At the level of a mean-field microkinetic model on r²SCAN+rVV10//rev-vdW-DF2 (worse than guessing on published processes), Rh(100) surface under thermal ALD of Rh with [RhCl(PF3)2]2 and Al(CH3)3 supplied in turn (doses: 10 Pa for 2 s then 100 Pa for 10 s, with 5 s purges) (remark: this model missed its lab check; saturation is unsure, as dense layers rebuild the surface; no growth of Rh, with solid C favoured; that may be false, as this functional puts deposition too far uphill) shows a net Rh atom uptake per ALD cycle at 100 °C of 0.00 atoms/nm², a net Rh atom uptake per ALD cycle at 200 °C of 0.00 atoms/nm², a net Rh atom uptake per ALD cycle at 300 °C of 0.00 atoms/nm² and a net Rh atom uptake per ALD cycle at 400 °C of 0.00 atoms/nm².
At the r²SCAN level, He bound to the Al vacancy in OsAl (space group Pm-3m) (He with 7 Al and 7 Os neighbors, one Os leaving its site to form the antisite Os_Al) (remark: not checked against measurements; the lone vacancy reconstructs, with one Os atom moved from its own site to a site of Al) shows an E_b of interstitial He to the vacancy (no ZPE, E_b > 0 for attraction) of 3.24 eV and an interstitial He–vacancy binding energy including zero-point energy (positive = attractive) of 3.25 eV.
At the RPBE on r²SCAN+rVV10 geometries level, single Al atom on freestanding 1T-ZrS2 monolayer with one S vacancy in the top S layer (remark: the same calculation in r2SCAN+rVV10 missed its lab check) shows an energy at the most stable site relative to an adatom on the pristine sheet of 0.05 eV and an energy at the top of the pass-through path measured from the adatom state on the pristine monolayer of 1.87 eV.
According to harmonic transition-state theory on RPBE//rev-vdW-DF2, the reaction Mo(OH)Cl4* + H* → MoCl4* + H2O* on Mo/Si-terminated tetragonal MoSi2(110) (remark: the saddle is only one stage's, and another may be higher; DFT didn't follow the whole path) has a common logarithm of the rate constant of the forward reaction in s⁻¹ per site, at 200 °C and unit coverages of 1.7, a common logarithm of the rate constant of the forward reaction in s⁻¹ per site, at 300 °C and unit coverages of 3.6, a common logarithm of the rate constant of the forward reaction in s⁻¹ per site, at 400 °C and unit coverages of 5.0 and a log₁₀(k_−1/s⁻¹), reverse step, per site with θ = 1 for each reacting adsorbate, T = 300 °C of 3.4.
According to r²SCAN+rVV10, P-doped Rh(111)/bilayer graphene coincidence interface (most open Rh site, substitutional, solute density 1 per 0.81 nm², matching ratio 13:16 surface cells, θ = 13.9°, graphene strain of -1.6% and -1.6%) (remark: not checked against measurements; an idealized interface, with no sites tried inside the graphene) has a dopant or impurity segregation energy, bulk Rh substitutional site as zero (negative if trapped) of -1.29 eV.
According to ωB97M-V//ωB97X-D3(BJ), gaseous Zr(NMe2)3(O2CH) (name: tris(dimethylamido)(formato)zirconium) (remark: not checked against measurements; the ion is at best metastable) has an adiabatic EA of -0.16 eV and an E(neutral) − E(anion) at the anion's equilibrium geometry of 0.29 eV.
According to GGA-PBEsol, the band of the antisymmetric Ru-C stretch of CH2 bonded to C and Ru (2 modes per cell) at the reacting site after the step Ru(dmbd)(CO)3 → Ru(dmbd)(CO)2* + CO* (dmbd = 2,3-dimethylbutadiene) on pristine Mo(110) (1.1 nm² supercell) (remark: the product may have lower forms) has a mean internuclear distance r of the bonds taking part in the stretch of 2.202 Å.
At the HSE06 on r²SCAN geometries level, an O atom (bonded to 4 Zn; 3.52 Å from the defect) at an O vacancy (charge +2; the missing O was bonded to 1 In and 3 Zn; nearest metals In at 1.9 Å, Zn at 2.2 Å, Zn at 2.6 Å, Zn at 3.0 Å and Zn at 3.3 Å) in amorphous indium zinc oxide with an atomic In:Zn ratio of 1:1 (remark: such values missed their lab check; a learned potential made the glass; includes a lasting rearrangement of the glass) shows a ¹⁷O QCC (C_Q) of 2.34 MHz.
According to optB88-vdW//rev-vdW-DF2, the reaction Cu(C2H5)* → Cu* + C2H5* on Al/Cu-terminated θ-CuAl2(101) (remark: this method puts whole depositions too far uphill) has a surface reaction energy ΔE, each adsorbate in its own cell of -0.29 eV.
At the r²SCAN on HSE06 geometries level, Mn_Hf in HZO (space group Pc) (polar orthorhombic phase, Hf and Zr in alternate (001) planes, charge -1, spin 2, about C1 symmetry, nucleus: O with 1 Mn at 1.93 Å, 1 Hf at 2.14 Å and 1 Zr at 2.19 Å, 1.93 Å from the atom with the most spin) (remark: in a test radical the isotropic part was over 25% off the all-electron value) shows a ¹⁷O A_iso of -0.80 MHz and an anisotropic part b of the ¹⁷O hyperfine interaction (A∥ = a_iso + 2b) of 2.31 MHz.
According to PBEsol ΔSCF on r²SCAN+rVV10 geometries, a surface Ti atom (bonded to 5 O, and to Cl of the adsorbate; 1.6 Å below the adsorbate-free surface's top heavy atom; one of 3 alike) beside intact adsorbed HfCl4 on hydroxylated anatase TiO2 (001) facet with 4.7 singly coordinated OH groups per nm² (surface concentration Γ = 0.78 nm⁻²) (remark: its lab check passed, but had no case like this; the real surface's full reconstruction is left out; less sure for a transition metal in a compound) has an E_B(Ti 2p3/2) − E_B(substrate Ti 2p3/2) of -0.17 eV.
At the LAK on r²SCAN geometries level, an In atom (bonded to 6 O at 2.09 to 2.33 Å) in amorphous indium zinc oxide with an atomic In:Zn ratio of 5:1 (sample 6, generated by quenching, no defect introduced) (remark: such values missed their lab check, which had only other elements; a learned potential made the glass; the sign means little, as η is near 1) shows a C_Q (e²qQ/h) of ¹¹⁵In of 179 MHz.